First-principles data

Q: What does DFT-r2SCAN give for NaCuMg2F8 (Cmmm)?
A: The ΔE_hull is 37 meV/atom, the cohesive energy Ec is 4.24 eV/atom and the density is 3.50 g/cm³.

Q: What does DFT-r2SCAN give for LaIr2GaP (P4/nmm)?
A: The plasma energy ħω_p is 4.22 eV, the root-mean-square Fermi velocity is 4.65 ×10⁵ m/s, the λ × ρ0 is 13.4 ×10⁻¹⁶ Ω m², the ωp,min is 3.60 eV, the maximum Drude plasma frequency is 4.51 eV and the resistivity scaling figure of merit ρλ for the best axis is 11.6 ×10⁻¹⁶ Ω m².